Calculated properties

| Compound | System | Functional | Remark | Ead (negative values indicate attraction to the surface) [eV] |
|---|---|---|---|---|
| AsH3 adsorption on the bare alpha-quartz SiO2(0001) slab capped by siloxane bridges | molecularly adsorbed at 0.70 per nm² | RPBE-D3//r2SCAN+rVV10 | not checked against measurements | -0.22 |
| H2O2/Si(100)-p(2×2), clean surface with buckled dimers | molecularly adsorbed at 0.85 per nm² | ωB97M-V//r2SCAN+rVV10 | the same calculation in r2SCAN+rVV10 missed its lab check; at best metastable, as a reacted form is lower in r2SCAN+rVV10 | -1.03 |